Formula  Symmetry  System  Method  Remark  Result
In$_2$Ti$_6$O  No. 164  -  r2SCAN+D3(BJ)  -  cell volume per atom 15.8 Å³ per atom
IrCsTe$_2$  No. 194  -  PBEsol  doubtful  static dielectric constant 15.2
Al$_3$CuPdNiZr$_3$  No. 174  -  r2SCAN  -  formation enthalpy -0.66 eV atom⁻¹
AgY$_2$RbS$_4$  No. 187  -  PBEsol  -  wavenumber of the lowest-lying optical phonon at the Brillouin zone centre (negative if imaginary) -32.11 cm-1; direction-averaged optical dielectric constant 6.156; isotropically averaged refractive index n(λ → ∞) 2.481; birefringence Δn (n$_e$ − n$_o$) -0.204
MgCd2As2  P-3m1  -  r2SCAN  doubtful  average electron effective mass 0.04 m_e
ScTa3  P63/mmc  -  CHGNet 0.3.0 (machine-learned potential)  -  cell volume per atom 19.5 Å³ per atom
AgIrTi$_2$  No. 123  -  HSE06  -  DOS within ~0.2 eV of E$_F$ 0.499 states/eV per atom; average Fermi velocity 2.985 10⁵ m/s; G$_{Hill}$ 68.28 GPa; polycrystalline Young's modulus (Hill) 182.7 GPa; elastic constant C$_{11}$ 344.1 GPa; elastic constant C$_{12}$ 81.09 GPa
CuCNS  No. 186  +1% biaxial strain in the (10-10) plane  r2SCAN  -  wavenumber of the lowest-lying optical phonon at the Brillouin zone centre (negative if imaginary) 31.19 cm-1; direction-averaged optical dielectric constant 4.567; isotropically averaged refractive index n(λ → ∞) 2.137